Calculated properties

r²SCAN predicts that an O atom (bonded to 1 In and 2 Ga; 2.64 Å from the defect) at interstitial H (charge -1; as H on metal; nearest metals Ga at 1.7 Å, Ga at 1.9 Å, In at 3.3 Å, Ga at 3.4 Å and Ga at 3.4 Å) in non-crystalline In-Ga oxide of metal composition In:Ga = 1:2 (remark: such values missed their lab check; a learned potential made the glass; usually not the lowest form at this charge) has a ¹⁷O QCC (C_Q) of 4.99 MHz and a quadrupolar asymmetry parameter ηQ of 0.47. r²SCAN predicts that an O atom (bonded to 3 In at 2.02 to 2.05 Å) in amorphous phase of In-Ga-Zn-O with 10:1:1 cation stoichiometry (defect-free, melt-quenched sample 7) (remark: such values missed their lab check; a learned potential made the glass) has a ¹⁷O QCC (C_Q) of 3.57 MHz and a quadrupolar asymmetry parameter ηQ of 0.34. HSE06 on r2SCAN geometries predicts that an O atom (bonded to 1 In, 2 Ga and 1 Zn at 1.85 to 2.42 Å) in amorphous phase of In-Ga-Zn-O with 1:3:2 cation stoichiometry (defect-free, melt-quenched sample 8) (remark: such values missed their lab check; a learned potential made the glass) has a ¹⁷O QCC (C_Q) of 3.10 MHz. r²SCAN gives an O atom (bonded to 2 In and 2 Ga; 3.32 Å from the defect) at an O vacancy (charge +2; the missing O was bonded to 1 In and 2 Ga; nearest metals Ga at 2.5 Å, In at 2.7 Å, In at 3.4 Å, Ga at 3.6 Å and Ga at 3.7 Å) in non-crystalline In-Ga oxide of metal composition In:Ga = 1:5 (remark: such values missed their lab check; a learned potential made the glass; includes a lasting rearrangement of the glass) a ¹⁷O QCC (C_Q) of 2.82 MHz and a quadrupolar asymmetry parameter ηQ of 0.27. LAK on r2SCAN geometries predicts that an O atom (bonded to 2 Ga; to 2 Ga and 1 Zn without the defect; 3.51 Å from the defect) at an O vacancy (charge +2; the missing O was bonded to 1 In, 1 Ga and 2 Zn; nearest metals Zn at 1.5 Å, Ga at 2.3 Å, In at 2.4 Å, Ga at 3.2 Å and Zn at 3.3 Å) in low-density a-InGaZnO4 (ρ = 5.53 g/cm³) (remark: such values missed their lab check; a learned potential made the glass) has a ¹⁷O QCC (C_Q) of 4.22 MHz. r²SCAN gives an O atom (bonded to 2 In and 1 Ga at 1.97 to 2.28 Å) in amorphous In-Ga-Zn oxide (In:Ga:Zn = 3:1:1) (defect-free, quenched sample 5) (remark: such values missed their lab check; a learned potential made the glass) a ¹⁷O QCC (C_Q) of -4.07 MHz and a quadrupolar asymmetry parameter ηQ of 0.41. HSE06 on r2SCAN geometries predicts that an O atom (bonded to 3 In and 1 Zn; 3.93 Å from the defect) at interstitial H (charge -1; as a hydroxyl; nearest metals Zn at 2.4 Å, In at 2.6 Å, In at 2.7 Å, In at 3.0 Å and In at 3.3 Å) in amorphous phase of In-Ga-Zn-O with 4:1:1 cation stoichiometry (remark: such values missed their lab check; a learned potential made the glass; metals trap two of the electrons, and in HSE06 such forms are almost never as stable as charge +1; includes a lasting rearrangement of the glass) has a ¹⁷O QCC (C_Q) of 3.55 MHz. LAK on r2SCAN geometries predicts that an O atom (neighbours Zn at 1.97 Å (which has 4 O), In at 2.02 Å (5 O), Zn at 2.04 Å (5 O); 3.74 Å from the defect) at an O vacancy (charge 0; the missing O was bonded to 1 In and 3 Zn; nearest metals Zn at 1.9 Å, In at 2.2 Å, Zn at 2.3 Å, Zn at 2.3 Å and In at 3.3 Å) in non-crystalline In-Zn oxide of metal composition In:Zn = 2:1 (remark: such values missed their lab check; a learned potential made the glass; includes a lasting rearrangement of the glass) has a ¹⁷O QCC (C_Q) of 4.79 MHz and a quadrupolar asymmetry parameter ηQ of 0.41. r²SCAN gives an O atom (bonded to 2 Ga and 1 Zn; 3.56 Å from the defect) at interstitial H (charge +1; as a hydroxyl; nearest metals Zn at 2.2 Å, Ga at 2.3 Å, Zn at 2.4 Å, Zn at 2.6 Å and Ga at 2.6 Å) in non-crystalline Ga-Zn oxide of metal composition Ga:Zn = 1:1 (remark: such values missed their lab check; a learned potential made the glass) a ¹⁷O QCC (C_Q) of 6.39 MHz and a quadrupolar asymmetry parameter ηQ of 0.42. LAK on r2SCAN geometries gives an O atom (bonded to 3 In and 1 Zn; 3.20 Å from the defect) at an O vacancy (charge +2; the missing O was bonded to 1 In and 3 Zn; nearest metals Zn at 1.6 Å, Zn at 2.2 Å, Zn at 2.2 Å, In at 3.2 Å and In at 3.3 Å) in non-crystalline In-Zn oxide of metal composition In:Zn = 1:2 (remark: such values missed their lab check; a learned potential made the glass; includes a lasting rearrangement of the glass) a ¹⁷O QCC (C_Q) of 2.51 MHz. r²SCAN predicts that an O atom (bonded to 4 In; 3.92 Å from the defect) at an O vacancy holding two H (charge +2; as one H on metal and a hydroxyl; the missing O was bonded to 3 In; nearest metals In at 2.0 Å, In at 2.3 Å, In at 2.7 Å, Zn at 2.8 Å and In at 3.5 Å) in non-crystalline In-Zn oxide of metal composition In:Zn = 5:1 (remark: such values missed their lab check; a learned potential made the glass) has a ¹⁷O QCC (C_Q) of 1.48 MHz and a quadrupolar asymmetry parameter ηQ of 0.72. r²SCAN gives an O atom (bonded to 3 In and 1 Ga; 2.56 Å from the defect) at an O vacancy holding one H (charge +1; as H on metal; the missing O was bonded to 4 In; nearest metals In at 2.2 Å, In at 2.2 Å, In at 2.5 Å, In at 2.6 Å and Ga at 3.6 Å) in non-crystalline In-Ga oxide of metal composition In:Ga = 2:1 (remark: such values missed their lab check; a learned potential made the glass; the sign means little, as η is near 1) a ¹⁷O QCC (C_Q) of -1.87 MHz and a quadrupolar asymmetry parameter ηQ of 0.97. HSE06 on r2SCAN geometries predicts that an O atom (bonded to 3 Ga at 1.82 to 1.98 Å) (the higher in coupling of 2 such) in non-crystalline Ga-Zn oxide of metal composition Ga:Zn = 5:1 (defect-free, melt-quenched sample 6) (remark: such values missed their lab check; a learned potential made the glass) has a ¹⁷O QCC (C_Q) of 5.99 MHz. LAK on r2SCAN geometries predicts that an O atom (neighbours Ga at 1.84 Å (which has 4 O), Ga at 1.87 Å (4 O), In at 2.17 Å (5 O); 2.86 Å from the defect) at an O vacancy (charge +2; the missing O was bonded to 2 Ga and 1 Zn; nearest metals Zn at 2.2 Å, In at 2.5 Å, Ga at 2.7 Å, Ga at 3.0 Å and Zn at 3.2 Å) in amorphous In-Ga-Zn oxide (In:Ga:Zn = 2:3:1) (remark: such values missed their lab check; a learned potential made the glass) has a ¹⁷O QCC (C_Q) of 4.89 MHz and a quadrupolar asymmetry parameter ηQ of 0.42. HSE06 on r2SCAN geometries predicts that an O atom (bonded to 3 In at 2.07 to 2.15 Å) in non-crystalline In-Ga oxide of metal composition In:Ga = 3:1 (defect-free, melt-quenched sample 6) (remark: such values missed their lab check; a learned potential made the glass) has a ¹⁷O QCC (C_Q) of 4.92 MHz. HSE06 on r2SCAN geometries gives an O atom (bonded to 4 Zn at 1.96 to 2.13 Å) in amorphous In-Ga-Zn oxide (In:Ga:Zn = 1:1:4) (defect-free, quenched sample 5) (remark: such values missed their lab check; a learned potential made the glass) a ¹⁷O QCC (C_Q) of 3.45 MHz. LAK on r2SCAN geometries predicts that an O atom (bonded to 1 Ga and 3 Zn; 3.11 Å from the defect) at interstitial H (charge -1; as a hydroxyl; nearest metals Zn at 2.4 Å, Zn at 2.5 Å, Zn at 2.5 Å, Zn at 2.8 Å and Zn at 3.1 Å) in non-crystalline Ga-Zn oxide of metal composition Ga:Zn = 1:5 (remark: such values missed their lab check; a learned potential made the glass; it may ionize in a larger cell; metals trap two of the electrons, and in HSE06 such forms are almost never as stable as charge +1; the sign means little, as η is near 1) has a ¹⁷O QCC (C_Q) of 1.62 MHz. HSE06 on r2SCAN geometries gives an O atom (bonded to 1 Ga and 3 Zn at 1.91 to 2.12 Å) in non-crystalline Ga-Zn oxide of metal composition Ga:Zn = 1:2 (defect-free, melt-quenched sample 7) (remark: such values missed their lab check; a learned potential made the glass) a ¹⁷O QCC (C_Q) of -3.68 MHz. HSE06 on r2SCAN geometries gives an O atom (bonded to 1 In and 3 Zn at 1.98 to 2.28 Å) in non-crystalline In-Zn oxide of metal composition In:Zn = 1:5 (defect-free, melt-quenched sample 6) (remark: such values missed their lab check; a learned potential made the glass; the sign means little, as η is near 1) a ¹⁷O QCC (C_Q) of 2.85 MHz. LAK on r2SCAN geometries gives an O atom (bonded to 1 In and 2 Ga; 2.94 Å from the defect) at interstitial H (charge +1; as a hydroxyl; nearest metals Ga at 2.5 Å, Ga at 2.5 Å, Ga at 2.8 Å, Ga at 2.8 Å and In at 3.0 Å) in amorphous phase of In-Ga-Zn-O with 1:4:1 cation stoichiometry (remark: such values missed their lab check; a learned potential made the glass) a ¹⁷O QCC (C_Q) of 4.34 MHz. HSE06 on r2SCAN geometries predicts that an O atom (bonded to 4 Zn; 3.15 Å from the defect) at an O vacancy with one H 2.7 Å away (charge -1; as H on metal; the missing O was bonded to 1 In, 1 Ga and 1 Zn; the metals nearest to the vacant site are Ga at 1.6 Å, Zn at 1.7 Å, In at 2.3 Å, Zn at 3.2 Å and Zn at 3.7 Å) in amorphous phase of In-Ga-Zn-O with 5:1:6 cation stoichiometry (remark: such values missed their lab check; a learned potential made the glass; it may ionize in a larger cell; metals trap two of the electrons, and in HSE06 such forms are almost never as stable as charge +1) has a ¹⁷O QCC (C_Q) of -2.79 MHz. HSE06 on r2SCAN geometries gives an O atom (bonded to 2 In and 1 Ga; to 2 In and 2 Ga without the defect; 2.98 Å from the defect) at an O vacancy holding one H (charge +1; as H on metal; the missing O was bonded to 1 In, 1 Ga and 2 Zn; nearest metals Ga at 1.9 Å, Zn at 2.3 Å, In at 2.5 Å, Zn at 2.6 Å and Ga at 3.2 Å) in amorphous In-Ga-Zn oxide (In:Ga:Zn = 3:2:1) (remark: such values missed their lab check; a learned potential made the glass; includes a lasting rearrangement of the glass) a ¹⁷O QCC (C_Q) of 5.38 MHz. HSE06 on r2SCAN geometries gives an O atom (of a hydroxyl; neighbours In at 2.17 Å (which has 5 O), In at 2.28 Å (6 O); H at 0.970 Å; 0.97 Å from the defect) at interstitial H (charge -1; as a hydroxyl; nearest metals In at 2.6 Å, Ga at 2.7 Å, In at 2.8 Å, Ga at 2.8 Å and In at 2.8 Å) in amorphous phase of In-Ga-Zn-O with 2:2:1 cation stoichiometry (remark: such values missed their lab check; a learned potential made the glass; metals trap two of the electrons, and in HSE06 such forms are almost never as stable as charge +1; includes a lasting rearrangement of the glass; the sign means little, as η is near 1) a ¹⁷O QCC (C_Q) of -6.61 MHz and a quadrupolar asymmetry parameter ηQ of 0.95. HSE06 on r2SCAN geometries gives an O atom (bonded to 1 In and 3 Zn; 3.26 Å from the defect) at an O vacancy with one H 3.1 Å away (charge -1; as H on metal; the missing O was bonded to 1 In, 1 Ga and 2 Zn; the metals nearest to the vacant site are In at 1.7 Å, In at 2.1 Å, Zn at 2.2 Å, Ga at 2.7 Å and Zn at 3.2 Å) in amorphous phase of In-Ga-Zn-O with 1:1:2 cation stoichiometry (remark: such values missed their lab check; a learned potential made the glass; metals trap two of the electrons, and in HSE06 such forms are almost never as stable as charge +1; includes a lasting rearrangement of the glass) a ¹⁷O QCC (C_Q) of -0.91 MHz.